We ran rev-vdW-DF2 on a two-dimensional structure of zirconium(IV) selenide (P-6m2) (1 layer) and found that its formation energy is -1.14 eV/atom.